Computed values

* bare W(110) versus amorphous Si$_3$N$_4$ with surface densities of 4.3 nm⁻² NH$_2$ and 4.3 nm⁻² NH, initial uptake of tetrakis(dimethylamido)hafnium after the inhibitor pyrrole (100 Pa; a layer with a one-molecule gap in each cell wherever it stays), precursor at 10 Pa: transition-state theory on r2SCAN+rVV10 (no better than guessing on published processes) (remark: this method missed its lab check on sticking probabilities; first steps on ideal surfaces, not a film's selectivity; one patch of a glass that a learned potential made; the slab has a lower form; this approach missed its lab check on selectivity; uptake on Si3N4 is rough; uptake on W(110) may be too low) log10 of the relative uptake rate on W(110) versus Si$_3$N$_4$ at 150 °C 0.8, log10 of the relative uptake rate on W(110) versus Si$_3$N$_4$ at 250 °C 1.6, log10 of the relative uptake rate on W(110) versus Si$_3$N$_4$ at 350 °C 1.3